DFT results

Measurements on CuSbS2 (Pnma) find a band gap of 1.5 eV (direct, p-type). Calculations on chalcostibite CuSbS₂ with HSE06 hybrid DFT yield a calculated band gap of 1.64 eV.
With r2SCAN meta-GGA, we obtain for trigonal CsHf₁₂B₁₆Bi₇ (P3m1) a calculated band gap of 0.00 eV.